Calculated properties

r2SCAN meta-GGA predicts that Pb2SnIF5 (Cm) (remark: without LO-TO splitting) has a highest Γ-point phonon frequency of 372 cm⁻¹.
r2SCAN+rVV10 gives NbWO5(ClO2) (P-1) (remark: without LO-TO splitting) a highest Γ-point phonon frequency of 979 cm⁻¹.